[DFT (PBEsol)] Mg3SiGe2N6 [P31m, trigonal], ordered, space group P31m, 33% unlike pairs: energy relative to the P31m order with 67% unlike pairs = 7.619 meV/atom